First-principles data

formula & space group & system & method & remark & result \\
\hline
plumboselite (Pb3SeO5) & Cmc21 & sheet, 2 layers & HISS & - & ionization energy 6.26 eV \\
Hg$_{2}$MgSe$_{2}$S & P1 & - & HSE06 hybrid DFT & - & harmonic mean of the directional hole effective masses 0.250 mₑ; ΔH$_{mix}$ relative to MgHg$_{2}$S$_{3}$ (Cm) and MgHg$_{2}$Se$_{3}$ (Cm) 0.538 meV/atom \\
Co$_{2}$ZrAs$_{2}$ & P4/nmm & - & r2SCAN meta-GGA & doubtful: it includes the strain energy of another functional's geometry & heat of formation -0.54 eV per atom \\
HfPdIn2 & P4/mmm & - & WC & - & electronic density of states near the Fermi level (within about 0.4 eV) 0.426 states/eV per atom \\
CuNiLa$_{2}$O$_{6}$ & - & (11-20) film, film thickness ~11 Å & DFT-LDA & - & electron work function 6.12 eV \\
RuTaTi$_{4}$ & C2/m & - & MACE-MPA-0 (machine-learned potential) & - & bulk modulus K 166 GPa \\
Mo3CoNi2Si3 & Imm2 & (010) surface, 6.1 Å film & HSE06 hybrid DFT & - & electronic density of states near the Fermi level (within about 0.2 eV) 0.319 states/eV per atom \\
Ga3Bi & P4mm & Sb substituting for Bi, 1 in 8 & r2SCAN meta-GGA & - & electronic density of states near the Fermi level (within about 0.4 eV) 0.436 states/eV per atom \\
ordered In$_{0.6}$Al$_{0.4}$As$_{0.2}$Sb$_{0.8}$ & C2 & (100) surface, 14.9 Å thin film & r2SCAN meta-GGA & - & ionization energy 4.92 eV \\
W2V2S5Te3 & Pm & - & rVV10 & - & electronic density of states near the Fermi level (within about 0.4 eV) 0.584 states/eV per atom \\
Ga$_{2}$Ni$_{2}$Sr & Cmme & Co$_{Ni}$ defect (5-fold site), 1 out of 12 & DFT (PBEsol) & - & electronic density of states near the Fermi level (within about 0.4 eV) 0.631 states/eV per atom \\
CuAg3V4O12 & Immm & - & PET-MAD-S 1.6 (machine-learned potential) & doubtful: the cell and its end members may not have kept one structure & ΔH$_{mix}$ relative to CuVO$_{3}$ (Im$\bar{3}$) and AgVO$_{3}$ (Im$\bar{3}$) -4.850 meV/atom \\